We ran DFT-PBE on ScInN2 (P-4m2) and found that its energy of mixing from ScN and InN in the F-43m structure is 5.535 meV/atom.